MACE-MPA-0 (machine-learned potential) gives a (111)-oriented L12 Fe3Pt surface (6.5 Å film) a surface formation energy of 1.8 J/m2.